Ga-Zn-O in the amorphous phase (Ga:Zn at. ratio 5:1), Ga atom (with a share of the trapped electrons; neighbours O at 1.85, 1.90 and 1.92 Å; nearest metal Ga at 2.45 Å; 1.62 Å from the defect) at an O vacancy with one H 2.1 Å away (charge -1; as H on metal; the missing O was bonded to 3 Ga; the metals nearest to the vacant site are Ga at 1.5 Å, Ga at 1.6 Å, Ga at 2.1 Å, Ga at 3.2 Å and Zn at 3.3 Å) / r²SCAN (remark: such values missed their lab check; a learned potential made the glass; metals trap two of the electrons) / ⁷¹Ga quadrupole coupling C_Q (eQV_zz/h) -22.4 MHz / EFG asymmetry parameter η 0.73
In-Ga-O in the amorphous phase (In:Ga at. ratio 1:2), Ga atom (neighbours O at 1.77, 1.78 and 1.78 Å; nearest metal Ga at 2.88 Å; 2.45 Å from the defect) at an O vacancy (charge +2; the missing O was bonded to 3 Ga; nearest metals Ga at 2.1 Å, Ga at 2.4 Å, Ga at 2.5 Å, In at 3.2 Å and Ga at 3.3 Å) / HSE06 on r2SCAN geometries (remark: such values missed their lab check; a learned potential made the glass) / ⁷¹Ga quadrupole coupling C_Q (eQV_zz/h) 66.8 MHz / EFG asymmetry parameter η 0.09
Ga-Zn-O in the amorphous phase (Ga:Zn at. ratio 2:1), Ga atom (bonded to 4 O; to 5 O without the defect; 2.21 Å from the defect) at an O vacancy (charge +2; the missing O was bonded to 2 Ga and 1 Zn; nearest metals Ga at 1.9 Å, Ga at 2.2 Å, Zn at 2.5 Å, Ga at 3.4 Å and Ga at 3.5 Å) / LAK on r2SCAN geometries (remark: such values missed their lab check; a learned potential made the glass; the sign means little, as η is near 1) / ⁷¹Ga quadrupole coupling C_Q (eQV_zz/h) 19.7 MHz
Ga-Zn-O in the amorphous phase (Ga:Zn at. ratio 1:1), Ga atom (bonded to 4 O; 3.50 Å from the defect) at an O vacancy holding one H (charge +1; as H on metal; the missing O was bonded to 2 Ga and 1 Zn; nearest metals Ga at 1.5 Å, Ga at 2.1 Å, Zn at 2.3 Å, Ga at 3.3 Å and Ga at 3.4 Å) / r²SCAN (remark: such values missed their lab check; a learned potential made the glass; the sign means little, as η is near 1) / ⁷¹Ga quadrupole coupling C_Q (eQV_zz/h) 9.6 MHz / EFG asymmetry parameter η 0.95
amorphous multicomponent oxide with In, Ga and Zn cations in a mole ratio of 1:4:1, Ga atom (neighbours O at 1.85, 1.86 and 1.95 Å; H at 1.61 Å; nearest metal Ga at 3.11 Å; 1.61 Å from the defect) at an O vacancy holding two H (charge +2; as one H on metal and a hydroxyl; the missing O was bonded to 2 Ga and 1 Zn; nearest metals Ga at 1.8 Å, Ga at 1.9 Å, Zn at 2.6 Å, Ga at 2.9 Å and Ga at 3.7 Å) / HSE06 on r2SCAN geometries (remark: such values missed their lab check; a learned potential made the glass; the sign means little, as η is near 1) / ⁷¹Ga quadrupole coupling C_Q (eQV_zz/h) 19.1 MHz / EFG asymmetry parameter η 0.99
Ga-Zn-O in the amorphous phase (Ga:Zn at. ratio 1:2), Ga atom (bonded to 4 O at 1.82 to 1.86 Å) (the higher in coupling of 2 such), defect-free, quenched sample 7 / r²SCAN (remark: such values missed their lab check; a learned potential made the glass) / ⁷¹Ga quadrupole coupling C_Q (eQV_zz/h) 10.9 MHz / EFG asymmetry parameter η 0.59
amorphous multicomponent oxide with In, Ga and Zn cations in a mole ratio of 2:1:1, Ga atom (bonded to 4 O; to 5 O without the defect; 2.24 Å from the defect) at an O vacancy (charge 0; the missing O was bonded to 1 In and 2 Ga; nearest metals In at 1.6 Å, Ga at 1.7 Å, Ga at 2.2 Å, Zn at 3.4 Å and Zn at 3.5 Å) / LAK on r2SCAN geometries (remark: such values missed their lab check; a learned potential made the glass) / ⁷¹Ga quadrupole coupling C_Q (eQV_zz/h) 31.3 MHz
amorphous Ga2O3, Ga atom (bonded to 4 O; 3.56 Å from the defect) at interstitial H (charge +1; as a hydroxyl; nearest metals Ga at 2.3 Å, Ga at 2.4 Å, Ga at 2.7 Å, Ga at 2.7 Å and Ga at 3.0 Å) / LAK on r2SCAN geometries (remark: such values missed their lab check; a learned potential made the glass) / ⁷¹Ga quadrupole coupling C_Q (eQV_zz/h) 21.6 MHz
amorphous multicomponent oxide with In, Ga and Zn cations in a mole ratio of 1:3:2, Ga atom (bonded to 4 O at 1.82 to 1.86 Å) (the 2nd highest in coupling of 3 such), defect-free, quenched sample 8 / HSE06 on r2SCAN geometries (remark: such values missed their lab check; a learned potential made the glass; the sign means little, as η is near 1) / ⁷¹Ga quadrupole coupling C_Q (eQV_zz/h) 13.9 MHz
In-Ga-O in the amorphous phase (In:Ga at. ratio 1:5), Ga atom (bonded to 6 O; to 5 O without the defect; 3.58 Å from the defect) at interstitial H (charge -1; as a hydroxyl; nearest metals Ga at 2.3 Å, Ga at 2.5 Å, Ga at 2.6 Å, Ga at 2.7 Å and Ga at 2.7 Å) / LAK on r2SCAN geometries (remark: such values missed their lab check; a learned potential made the glass; metals trap two of the electrons, and in HSE06 such forms are almost never as stable as charge +1; includes a lasting rearrangement of the glass) / ⁷¹Ga quadrupole coupling C_Q (eQV_zz/h) -10.0 MHz
amorphous multicomponent oxide with In, Ga and Zn cations in a mole ratio of 2:3:1, Ga atom (with a share of the trapped electrons; neighbours O at 1.81, 1.91 and 1.95 Å; nearest metal In at 2.57 Å; 3.46 Å from the defect) at interstitial H (charge -1; as a hydroxyl; nearest metals Ga at 2.3 Å, Zn at 2.5 Å, Zn at 2.8 Å, Ga at 2.9 Å and In at 2.9 Å) / LAK on r2SCAN geometries (remark: such values missed their lab check; a learned potential made the glass; it may ionize in a larger cell; metals trap two of the electrons, and in HSE06 such forms are almost never as stable as charge +1) / ⁷¹Ga quadrupole coupling C_Q (eQV_zz/h) -27.4 MHz / EFG asymmetry parameter η 0.85
amorphous multicomponent oxide with In, Ga and Zn cations in a mole ratio of 3:2:1, Ga atom (neighbours O at 1.83, 1.85, 1.87 and 1.90 Å; nearest metal In at 3.11 Å; 2.25 Å from the defect) at interstitial H (charge +1; as a hydroxyl; nearest metals Ga at 2.2 Å, Ga at 2.4 Å, Zn at 2.5 Å, In at 3.0 Å and In at 3.0 Å) / r²SCAN (remark: such values missed their lab check; a learned potential made the glass) / ⁷¹Ga quadrupole coupling C_Q (eQV_zz/h) -23.3 MHz / EFG asymmetry parameter η 0.26